First-principles data

crystal; symmetry; case; functional; result
half-Heusler titanium nickel tin; -; -; AMSET without the carriers' screening of phonons (r2SCAN's bands fitted to HSE06's, with spin-orbit coupling); "fraction of electron scattering due to polar phonons in the pure crystal at 600 K 95 %; AMSET n-type PF_best/PF_worst at 600 K and the optimal doping for the best axis 1.0; peak n-type thermoelectric power factor S²σ at 600 K along the most favorable axis, from AMSET 74.9 μW/(cm K²); electrical conductivity at an electron concentration of 10¹⁹ cm⁻³ and 600 K (AMSET) 109 S/cm; electron mobility at n = 10¹⁹ cm⁻³ and 600 K (AMSET) 67 cm² V⁻¹ s⁻¹"
AlSbTe; Pnma, orthorhombic; temperature: 600, bands: hse06, carriers: electrons, doping: 19; AMSET without the carriers' screening of phonons (r2SCAN's bands fitted to HSE06's, with spin-orbit coupling); "fraction of electron scattering due to polar phonons in the pure crystal at 600 K 62 %; polar optical phonon scattering rate of electrons in the pure crystal at 600 K 44.7 per ps; electrical conductivity at an electron concentration of 10¹⁹ cm⁻³ and 600 K (AMSET) 63 S/cm; thermoelectric power from AMSET for 10¹⁹ electrons/cm³ at 600 K -427 uV/K"
BiRhSe; P213; temperature: 600, bands: hse06, carriers: electrons, doping: 19; AMSET without the carriers' screening of phonons (r2SCAN's bands fitted to HSE06's, with spin-orbit coupling); "fraction of electron scattering due to polar phonons in the pure crystal at 600 K 88 %; polar optical phonon scattering rate of electrons in the pure crystal at 600 K 26.8 per ps; electrical conductivity at an electron concentration of 10¹⁹ cm⁻³ and 600 K (AMSET) 80 S/cm; thermoelectric power from AMSET for 10¹⁹ electrons/cm³ at 600 K -497 uV/K"
Pd3As2Se4; C2/c, monoclinic; temperature: 600, bands: hse06, carriers: electrons, doping: 19; AMSET without the carriers' screening of phonons (r2SCAN's bands fitted to HSE06's, with spin-orbit coupling); "fraction of electron scattering due to polar phonons in the pure crystal at 600 K 79 %; polar optical phonon scattering rate of electrons in the pure crystal at 600 K 20.4 per ps; thermoelectric power from AMSET for 10¹⁹ electrons/cm³ at 600 K -425 uV/K"
CsAlSb4; Pnma, orthorhombic; temperature: 600, bands: hse06, carriers: electrons, doping: 19; AMSET without the carriers' screening of phonons (r2SCAN's bands fitted to HSE06's, with spin-orbit coupling); "fraction of electron scattering due to polar phonons in the pure crystal at 600 K 82 %; polar optical phonon scattering rate of electrons in the pure crystal at 600 K 35.9 per ps; electrical conductivity at an electron concentration of 10¹⁹ cm⁻³ and 600 K (AMSET) 197 S/cm; thermoelectric power from AMSET for 10¹⁹ electrons/cm³ at 600 K -254 uV/K"